Calculated properties

| Formula | Space group | System | Functional | Remark | Defect formation energy [eV] |
|---|---|---|---|---|---|
| RbKAuP | Amm2, no. 38 | neutral gold monovacancy, supercell size: 32 atoms, reference: pure elements | PBEsol | doubtful | 1.80 |
| Sc$_{2}$SeS | R3m, no. 160 | neutral scandium monovacancy (site 2 of 2), supercell size: 52 atoms, reference: pure elements | PET-MAD-S 1.6 (machine-learned potential) | - | 1.63 |
| Sc3Ni7P4 | C2/m | neutral Sc vacancy (16-fold site), 28-atom cell, from the pure elements | HSE06 | doubtful: it includes the strain energy of another functional's geometry | 4.33 |
| Cd$_{6}$SSe$_{5}$ | Cmmm, no. 65 | neutral cadmium monovacancy (site 2 of 4), supercell size: 24 atoms, reference: pure elements | PET-MAD-S 1.6 (machine-learned potential) | - | 2.44 |
| Cs$_{2}$Li$_{2}$ThSe$_{4}$ | C2/m, no. 12 | neutral lithium on the selenium site (3-fold site), supercell size: 27 atoms, reference: pure elements | LAK | doubtful: it includes the strain energy of another functional's geometry | 5.53 |
| RuRhAl$_{2}$ | Fm$\bar{3}$m, no. 225 | neutral aluminum on the rhodium site, supercell size: 32 atoms, reference: pure elements | SevenNet-l3i5 (machine-learned potential) | - | 1.49 |
| Pd$_{4}$CuSn | C2/m, no. 12 | neutral copper monovacancy, supercell size: 36 atoms, reference: pure elements | r2SCAN | - | 1.00 |
| Sc$_{2}$TaNbO$_{8}$ | P2, no. 3 | neutral interstitial niobium, supercell size: 24 atoms, reference: pure elements | MACE-MPA-0 (machine-learned potential) | - | 3.02 |
| K2TiRuO6 | Fm-3m | neutral B interstitial, 40-atom cell, from the pure elements | HSE06 | doubtful: it includes the strain energy of another functional's geometry | -4.93 |
| In$_{2}$PAs | Pmm2, no. 25 | neutral indium monovacancy (site 3 of 5), supercell size: 32 atoms, reference: pure elements | AM05 | doubtful: it includes the strain energy of another functional's geometry | 3.42 |
| TiSi$_{3}$O$_{8}$ | Pmmm, no. 47 | neutral silicon monovacancy (site 1 of 3), supercell size: 36 atoms, reference: pure elements | MS-B86bl | doubtful: it includes the strain energy of another functional's geometry | 13.61 |
| InGaAlSb$_{3}$ | Cm, no. 8 | neutral antimony monovacancy (next to 1 Al, 1 Ga and 2 In), supercell size: 36 atoms, reference: pure elements | r2SCAN+rVV10 | doubtful: it includes the strain energy of another functional's geometry | 2.80 |
| AgAuSn | F-43m | neutral Au-on-Sn antisite, 24-atom cell, from the pure elements | HSE06 | doubtful: it includes the strain energy of another functional's geometry | 0.96 |
| YSc$_{2}$Cu | Cmcm, no. 63 | neutral scandium monovacancy, supercell size: 32 atoms, reference: pure elements | PBEsol | - | 1.82 |
| Sn$_{2}$GeSi | Pm, no. 6 | neutral tin monovacancy (site 3 of 6), supercell size: 24 atoms, reference: pure elements | PBEsol | - | 1.57 |
| Y$_{4}$BiAs$_{2}$Se | P2/m, no. 10 | neutral interstitial bismuth, supercell size: 32 atoms, reference: pure elements | r2SCAN-L | doubtful: it includes the strain energy of another functional's geometry | 3.59 |
| HgZn$_{5}$S$_{3}$Se$_{3}$ | Pm, no. 6 | neutral mercury on the sulfur site (next to 4 Zn), supercell size: 24 atoms, reference: pure elements | PET-MAD-S 1.6 (machine-learned potential) | - | 4.03 |
| In2GaAl3P6 | P3m1 | neutral In vacancy (site 2 of 2), 36-atom cell, from the pure elements | PBEsol | doubtful | 3.61 |
| Ca$_{3}$AuSn$_{3}$Ge$_{2}$ | P31m, no. 157 | neutral tin monovacancy, supercell size: 27 atoms, reference: pure elements | N12 | doubtful: it includes the strain energy of another functional's geometry | 1.15 |
| Nb$_{3}$CN$_{2}$ | P$\bar{6}$m2, no. 187 | neutral niobium monovacancy (site 3 of 3), supercell size: 48 atoms, reference: pure elements | PET-OMAD-S (machine-learned potential) | - | 4.84 |
| Ag$_{12}$InSn$_{3}$ | P4/mmm, no. 123 | neutral silver monovacancy (site 2 of 5), supercell size: 32 atoms, reference: pure elements | vdW-DF | doubtful: it includes the strain energy of another functional's geometry | 0.14 |
| Rh$_{3}$CuAl$_{2}$ | P4/mmm, no. 123 | neutral aluminum monovacancy, supercell size: 24 atoms, reference: pure elements | r2SCAN+rVV10 | - | 4.35 |
| Pb$_{3}$S$_{2}$Te | P$\bar{1}$, no. 2 | neutral tellurium monovacancy, supercell size: 24 atoms, reference: pure elements | PET-OMat-S (machine-learned potential) | - | 1.86 |
| MgGa$_{12}$ | Im$\bar{3}$, no. 204 | neutral hydrogen at an interstitial site, 26-atom supercell, Mg-rich conditions | OFR2 | doubtful: it includes the strain energy of another functional's geometry | 0.85 |
| Ba$_{2}$TaAs$_{3}$ | Cmcm, no. 63 | neutral copper at an interstitial site, supercell size: 24 atoms, reference: pure elements | PBEsol | - | 1.10 |
| TaCu$_{3}$Zn$_{2}$ | P4/mmm, no. 123 | neutral zinc monovacancy, supercell size: 24 atoms, reference: pure elements | HSE06 | doubtful: it includes the strain energy of another functional's geometry | 1.53 |
| Ca$_{5}$P$_{3}$H | P6$_{3}$/mcm, no. 193 | neutral hydrogen monovacancy, supercell size: 36 atoms, reference: pure elements | LDA | doubtful: it includes the strain energy of another functional's geometry | 1.41 |
| La$_{2}$Cu$_{3}$Ge | Fmmm, no. 69 | neutral germanium monovacancy, supercell size: 36 atoms, reference: pure elements | LDA | doubtful: it includes the strain energy of another functional's geometry | 2.27 |
| Ge9C | Cm | neutral Ge vacancy (site 4 of 5), 30-atom cell, Ge-rich | PET-OMat-S (machine-learned potential) | - | 2.01 |
| La$_{3}$YGa$_{4}$ | P4/mmm, no. 123 | neutral carbon at an interstitial site, supercell size: 32 atoms, reference: pure elements | r2SCAN+SOC | doubtful: it includes the strain energy of another functional's geometry | 0.12 |
| AgTl2AsSe4 | P1 | neutral H interstitial, 32-atom cell, from the pure elements | r2SCAN | doubtful: it includes the strain energy of another functional's geometry | 1.25 |
| SrCa$_{2}$Au | P4mm, no. 99 | neutral gold on the calcium site (next to 4 Au, 8 Ca and 1 Sr), supercell size: 32 atoms, reference: pure elements | HSE06 | doubtful: it includes the strain energy of another functional's geometry | -0.24 |